Computed values

formula & symmetry & case & method & remark & eigenvalue of A(²⁹Si) closest to zero [MHz] & ²⁹Si A-tensor principal component of second-largest magnitude [MHz] & ²⁹Si principal hyperfine coupling constant of largest magnitude [MHz] \\
\hline
beta-Si3N4 & P63/m & vacancy of N next to interstitial H, charge +1, spin 1/2, on the N site with 3 Si at a mean 1.73 Å, about Cs symmetry, nucleus: Si with 3 N at 1.71 to 1.73 Å, with the most spin & HSE06 & this charge is never the stable one; the isotropic part lacks core polarization & -302 & -302 & -380 \\
diamond cubic Si & Fd-3m & interstitial Ge, charge +1, spin 1/2, about C3v symmetry, nucleus: Si with 4 Si at 2.35 to 2.36 Å, 5.76 Å from the atom with the most spin, mean of 3 alike & HSE06 & this charge is never the stable one; probably depends on the cell's size; the isotropic part lacks core polarization & -25.5 & -25.6 & -25.9 \\